Computed values

According to r²SCAN, the (221) surface of Hf2TaGe2 (P4/mbm) has a work function φ of 4.1 eV.
At the r²SCAN level, the (110) surface of BaNi8As4 (I4/m) (no spin) shows a work function φ of 2.5 eV.
At the GGA-PBEsol level, the (111) surface of La3Ni2Ge2 (Pbcm) (no spin) shows a work function φ of 2.8 eV.
At the r²SCAN level, the (111) surface of MnAl6 (Cmcm) shows a work function φ of 4.3 eV.
According to r²SCAN, the (101) surface plane of iridium germanide (IrGe) (Pnma, No. 62) has a work function φ of 5.0 eV.
At the r²SCAN level, the (212) surface of CoInSn (Pnma) shows a work function φ of 4.2 eV.
At the r²SCAN level, the (211) surface plane of Th-Au-Cd compound ThAu2Cd (Fm-3m, No. 225) shows a work function φ of 3.6 eV.
At the r²SCAN level, the (0001) surface plane of titanium niobium carbide (Ti3NbC2) (R-3m, No. 166) shows a work function φ of 4.6 eV.
According to r²SCAN, the (0001) surface plane of Ni3Sn-type Ti3In has a work function φ of 4.3 eV.
At the r²SCAN level, the (110) surface of Co (Fm-3m) shows a work function φ of 4.5 eV. When Co (fcc, Fm-3m) is measured, the work function is 5 eV.
At the LDA level, the (20-21) surface plane of Mg-In compound Mg3In (P63/mmc, No. 194) shows a work function φ of 3.9 eV.
At the r²SCAN level, the (331) surface plane of Hf-Tc-Zn compound Hf2TcZn (Fm-3m, No. 225) shows a work function φ of 4.0 eV.